{"formula": "cubic gallium(III) phosphide", "case": "Ga monovacancy, charge 0, spin 3/2, about Td symmetry, nucleus: P with 4 Ga at 2.36 to 2.38 Å, 3.9 Å from the atom with the most spin, mean of 12 alike", "xc": "HSE06", "Voronoi spin population of the atom [electrons]": 0.039, "s-projected spin magnetization within the atom's PAW sphere [electrons]": 0.002, "p-projected spin magnetization within the atom's PAW sphere [electrons]": 0.024}
{"formula": "gaseous TaO⁻", "case": "triplet, anion of: tantalum monoxide", "xc": "B2GP-PLYP-D3(BJ)//ωB97X-D3(BJ)", "remark": "the singlet is spin-contaminated, so the true gap is probably about twice this; spin-contaminated", "singlet energy relative to the triplet (without ZPE) [eV]": 0.20}
{"formula": "cubic cobalt", "sg": "Fm-3m, #225", "case": "interstitial F diffusion, ferromagnetic, at the highest saddle for diffusion in three dimensions, F next to 7 Co", "xc": "RPBE", "QTAIM atomic charge q(F) [e]": -0.74, "Bader atomic volume of fluorine [Å3]": 8.0, "atomic magnetic moment of fluorine [μ_B]": 0.12, "defect-induced change in the total magnetic moment [μ_B]": 0.1}
{"formula": "orthorhombic YCoAl2", "sg": "Cmcm, #63", "case": "r2SCAN structure, axes a < c < b", "xc": "r²SCAN", "G/A (ballistic) across (111) [×10¹⁵ S/m²]": 0.613}
{"formula": "a-Ta2O5 (4.7 OH/nm²)", "case": "reaction C5H13O2Si* + H2 → C5H14O2Si + H* at a full inhibitor layer of trimethoxy(propyl)silane (bound by Si(nPr)(OMe)3 + H* → SiC5H13O2* + CH4O; 1.6 per nm²), 1.27 nm² cell, gas at 10 Pa", "xc": "transition-state theory on rev-vdW-DF2//r2SCAN+rVV10", "remark": "r2SCAN+rVV10 missed its lab check on layers' densities and losses; one patch of a glass that a learned potential made; the slab has a lower form", "kB T² d ln k/dT for the reaction from the adsorbed state at 250 °C [eV]": 2.27, "common logarithm of the forward reaction rate coefficient (per second, from the adsorbed state) at 250 °C": -10.6, "log10 of the reverse rate constant in s⁻¹ at 250 °C": 3.3, "Arrhenius activation energy for desorption of the gaseous product at 250 °C [eV]": 0.95, "log10(k_des/s⁻¹) of the gaseous product at 250 °C": 10.0, "log10 of the probability of reaction per gas-surface collision at 250 °C": -24.4}
{"formula": "cubic germanium", "sg": "Fd-3m, #227", "case": "(111) cleavage with H occupying interstitial sites on the fracture plane, 14.31 H per nm² or 2 per primitive cell of the plane, neutral cell, cut between atomic planes 2.46 Å apart", "xc": "r²SCAN", "remark": "the guests by themselves already part the crystal; on a k-mesh that may miss the band edges", "calculated band gap at a rigid opening of 0.25 Å [eV]": 0.58, "calculated band gap at a rigid opening of 0.45 Å [eV]": 0.58, "calculated band gap at a rigid opening of 0.65 Å [eV]": 0.58, "calculated band gap at a rigid opening of 0.9 Å [eV]": 0.58, "calculated band gap at a rigid opening of 1.08 Å [eV]": 0.58, "calculated band gap at a rigid opening of 1.4 Å [eV]": 0.58}
{"formula": "zincblende GeSi", "case": "Hf-for-Si substitution", "xc": "DD-RSH-CAM", "remark": "a further charge may be stable", "lowest stable charge state [e]": 0.00}
{"formula": "a-InGaZnO4", "case": "Zn atom (neighbours O at 1.90, 1.94, 2.10 and 2.17 Å; nearest metal Zn at 2.65 Å; 2.21 Å from the defect) at an O vacancy (charge +1; the missing O was bonded to 1 In, 1 Ga and 2 Zn; nearest metals Ga at 1.9 Å, Zn at 2.2 Å, Zn at 2.3 Å, In at 2.5 Å and Zn at 3.3 Å)", "xc": "LAK on r2SCAN geometries", "remark": "a learned potential made the glass; it may ionize in a larger cell; this form is never the stable one in HSE06", "s-projected atomic spin population (PAW sphere) [electrons]": 0.002, "p-projected spin density integrated over the atomic PAW sphere [electrons]": 0.003, "d component of the site-projected spin magnetisation (PAW sphere) [electrons]": 0.011}